Simulation summary

When a C atom (bonded to 3 H and C; one of 2 alike) of intact adsorbed iPrOH on bare W(110) slab (coverage 0.88 × 10¹⁴ cm⁻²) is calculated with r2SCAN on r2SCAN+rVV10 geometries, the ground-state q_Bader(C) is 0.03 e.
We ran DFT (r2SCAN) on an ordered alloy formed by replacing 1 out of every 8 In atoms with C in indium(III) phosphide (F4̄3m) (electrically neutral F4̄3m cell of In₇CP₈, shear loading along [112̄] on (111), fully relaxed apart from the imposed shear) (remark: not checked against measurements; the pure host may fail in another way; earlier instabilities weren't tested) and found that its Δτ_ideal/τ_ideal(pure host) is -42.2 %.
We ran DFT (r2SCAN) on an O atom (neighbours Ga at 1.85 Å (which has 3 O), Zn at 1.95 Å (4 O), Zn at 1.95 Å (3 O); 2.36 Å from the defect) at an O vacancy holding one H (charge 0; as H on metal; the missing O was bonded to 1 Ga and 3 Zn; nearest metals Ga at 1.7 Å, Zn at 2.0 Å, Zn at 2.0 Å, Zn at 2.2 Å and Zn at 3.1 Å) in amorphous Ga-Zn oxide (Ga:Zn = 1:5) (remark: not checked against measurements; a learned potential made the glass; this form is never the stable one in HSE06) and found that its one-third of the trace of the ¹⁷O hyperfine tensor is -33.6 MHz, its principal ¹⁷O HFCC (smallest in magnitude) is -24.5 MHz, its intermediate-magnitude principal value of the ¹⁷O hyperfine tensor is -24.7 MHz and its ¹⁷O hyperfine coupling A_zz (largest-magnitude principal value) is -51.5 MHz.
When a substitutional nickel impurity at the silicon site (NiSi) in zirconium disilicide (Cmcm) (Wyckoff 4c site of Si, shortest interatomic distance 2.60 Å (to Si)) is calculated with DFT (r2SCAN) (remark: not checked against measurements), the E_f − E_f,min for Ni sites, Zr-rich limit bounded by zero native defect formation energy is 0.10 eV, the E_f − E_f,min for Ni sites, Si-rich limit bounded by zero native defect formation energy is 1.44 eV and the relative formation energy of Ni (most stable site = 0) at chemical potentials midway between the two limits is 0.10 eV.
When a surface Ni atom (bonded to 4 Si, and to C of the adsorbate; 0.1 Å above the adsorbate-free surface's top heavy atom) beside intact adsorbed Co(CO)3(NO) on clean (010)-oriented NiSi surface (Pnma convention, b shorter than a and c) (coverage 0.89 × 10¹⁴ cm⁻²) is calculated with PBEsol ΔSCF on r2SCAN+rVV10 geometries (remark: its lab check passed, but had no case like this; the thin slab distorts; the surface is metastable, as it has a lower form; partly dissociated, with a bond stretched by over 18%; its calibration, in a metal, may not carry over; a bond of the surface opens), the Fermi-referenced Ni 2p3/2 XPS binding energy calibrated to a single measured peak is 853.24 eV.
When the transition state of the gas-phase protolysis WH2Cp2 + HCOOH → WH2(HCOO)Cp + CpH (singlet path) is calculated with ωB97X-D3(BJ), the interatomic distance R(H-C) of the incipient bond is 1.13 Å and the forming-bond H-C Mayer BO is 0.84.
We ran RPBE//rev-vdW-DF2 on the reaction Al(acac)(CH3)2* → Al(CH3)2* + acac* on Rh(211) (acac: acetylacetonate) (remark: only an estimate, as no saddle converged) and found that its E_TS relative to the gas-phase reactant is 1.03 eV.
When the Ru_Ni defect at a site 1.7 Å under the (100) surface of ferromagnetically ordered Ni is calculated with rev-vdW-DF2 (remark: this method missed its lab check on pure metals), the Ru_Ni defect formation energy (μ_Ru from solid Ru, μ_Ni from ferromagnetic bulk Ni) is 0.44 eV and the E_segr from a like site at 5.2 Å depth to this site (negative if exothermic) is -0.05 eV.
We ran DFT (r2SCAN) on a Zn atom (bonded to 4 O at 1.84 to 2.15 Å) in low-density non-crystalline InGaZnO₄ (mass density 5.53 g/cm³) (pristine structure from quench run 3) (remark: such values missed their lab check; a learned potential made the glass) and found that its C_Q(⁶⁷Zn) is -35.8 MHz and its electric field gradient asymmetry parameter is 0.53.
When the Ru vacancy on Ru/Si-terminated Pnma Ru2Si(010) (unreconstructed surface) is calculated with RPBE + transition-state theory with r2SCAN vibrations (remark: the same calculation in r2SCAN missed its lab check on pure metals' adatoms; a lower path may exist; this ideal face wouldn't be stable in equilibrium), the log10 of the single-defect diffusivity in the [100] direction in cm² s⁻¹ at 300 °C is -14.1, the log10 of the surface mass-transport diffusivity δD (cm³/s) at 100 °C along [100], stoichiometric crystal is -38.3, the log10 of the surface mass-transport diffusivity δD (cm³/s) at 300 °C along [100], stoichiometric crystal is -28.3 and the log10 of the surface mass-transport diffusivity δD (cm³/s) at 400 °C along [100], stoichiometric crystal is -25.6.
When wurtzite MgO with 2 Be for Mg in 16 formula units (most stable of the configurations tested, unstressed) is calculated with r2SCAN+rVV10 (remark: not checked against measurements; the wurtzite cell's phonons weren't tested), the energy relative to the rock-salt phase is 78.8 meV per formula unit.
When the reaction O-H* + MoOCl4 → O-MoOCl3* + HCl at a full inhibitor layer of aniline (bound by aniline + OH* → C6H6N* + H2O; 4.5 per nm²), less one molecule per cell, on amorphous Al₂O₃ film surface with an areal OH density of 7.2/nm² (cell footprint 1.11 nm²) is calculated with optB88-vdW//r2SCAN+rVV10 (remark: not checked against measurements; one patch of a glass that a learned potential made; the slab has a lower form), the net reaction energy with reactants and products at infinite separation is 0.74 eV.